Q: What does PBEsol give for tetragonal TaPd in P4/nmm, No. 129?
A: The atomic volume is 16 A^3/atom.